First-principles data

Task: estimate the r2SCAN meta-GGA result for ScInSn (Cmcm).
Answer: shear modulus 42 GPa and Young's modulus 104 GPa

Task: estimate the r2SCAN meta-GGA result for Al2Ca5 (#11).
Answer: shear modulus 18 GPa and Young's modulus 44 GPa

Q: What does r2SCAN meta-GGA give for Ti6C2N (P42/mnm)?
A: The shear modulus is 124 GPa and the Young's modulus is 309 GPa.

Q: What does r2SCAN+rVV10 give for SnPd2Se3 (#164)?
A: The shear modulus is 21 GPa and the Young's modulus is 56 GPa.

Task: estimate the r2SCAN meta-GGA result for MgHf4N5 (I4/m).
Answer: shear modulus 182 GPa and Young's modulus 443 GPa

Task: estimate the r2SCAN+U result for CoCu2SiO5 (#12).
Answer: shear modulus 47 GPa and Young's modulus 125 GPa

Q: What does r2SCAN+rVV10 give for LuAl3C3 (P63/mmc)?
A: The shear modulus is 154 GPa and the Young's modulus is 357 GPa.

Q: What does r2SCAN meta-GGA give for Li5MgIn2 (I4/mmm)?
A: The shear modulus is 18 GPa and the Young's modulus is 45 GPa.

Task: estimate the r2SCAN+rVV10 result for BeAg2SiSe4 (#82).
Answer: shear modulus 16 GPa and Young's modulus 44 GPa

Task: estimate the r2SCAN meta-GGA result for Ta2YLi2O7 (#139).
Answer: shear modulus 71 GPa and Young's modulus 177 GPa

Task: estimate the r2SCAN+rVV10 result for CaGd2Te4 (C2/m).
Answer: shear modulus 21 GPa and Young's modulus 51 GPa

Q: What does r2SCAN meta-GGA give for Cu2LiO2 (#62)?
A: The shear modulus is 48 GPa and the Young's modulus is 124 GPa.

Q: What does r2SCAN meta-GGA give for PtN2 (Pa-3)?
A: The shear modulus is 205 GPa and the Young's modulus is 506 GPa.

Task: estimate the DFT-LDA result for SnInTe2 (#166).
Answer: shear modulus 16 GPa and Young's modulus 43 GPa

Task: estimate the r2SCAN meta-GGA result for Pt2NiCo (#123).
Answer: shear modulus 108 GPa and Young's modulus 279 GPa

Task: estimate the r2SCAN+rVV10 result for In5CuS8 (#5).
Answer: shear modulus 19 GPa and Young's modulus 48 GPa

Q: What does r2SCAN meta-GGA give for Ni2Ga2Si (P-3m1)?
A: The shear modulus is 82 GPa and the Young's modulus is 210 GPa.

Q: What does r2SCAN+rVV10 give for Hg3Se2S (#9)?
A: The shear modulus is 13 GPa and the Young's modulus is 35 GPa.

Q: What does r2SCAN meta-GGA give for Y2NiIn8 (P4/mmm)?
A: The shear modulus is 30 GPa and the Young's modulus is 78 GPa.

Q: What does r2SCAN+rVV10 give for Ni2Te (P4/nmm) (no spin)?
A: The shear modulus is 41.1 GPa and the Young's modulus is 112 GPa.

Q: What does r2SCAN meta-GGA give for ZnHf2N (#63)?
A: The shear modulus is 108 GPa and the Young's modulus is 265 GPa.

Q: What does r2SCAN meta-GGA give for Bi4Ru6O19 (P1)?
A: The shear modulus is 48 GPa and the Young's modulus is 121 GPa.

Q: What does r2SCAN meta-GGA give for hexagonal Pd2Ge (P-62m)?
A: The shear modulus is 44 GPa and the Young's modulus is 122 GPa.

Q: What does r2SCAN meta-GGA give for Ca5Ge3F (I4/mcm)?
A: The shear modulus is 34 GPa and the Young's modulus is 83 GPa.

Q: What does r2SCAN+rVV10 give for In2AgAsTe2 (#119)?
A: The shear modulus is 17 GPa and the Young's modulus is 45 GPa.

Q: What does r2SCAN meta-GGA give for rock-salt HfC (#225)?
A: The shear modulus is 195 GPa and the Young's modulus is 463 GPa.
In the lab, it shows a shear modulus of 179 GPa (rock salt) and a Young's modulus of 424.4 GPa (298 K, density 11.94 g/cm3).

Q: What does r2SCAN+rVV10 give for 1T-TiSe2 (#164)?
A: The shear modulus is 25 GPa and the Young's modulus is 61 GPa.

Task: estimate the r2SCAN meta-GGA result for PdTc2Zr3 (#123).
Answer: shear modulus 69 GPa and Young's modulus 182 GPa

Q: What does r2SCAN meta-GGA give for Sc5Si2Sb2 (#64)?
A: The shear modulus is 48 GPa and the Young's modulus is 119 GPa.

Task: estimate the GGA-PBEsol result for Ga16Pd3Y4 (#123).
Answer: shear modulus 46 GPa and Young's modulus 118 GPa

Q: What does r2SCAN meta-GGA give for Ba2O (#129)?
A: The shear modulus is 7 GPa and the Young's modulus is 19 GPa.

Q: What does r2SCAN meta-GGA give for CoFe8 (#148)?
A: The shear modulus is 64 GPa and the Young's modulus is 172 GPa.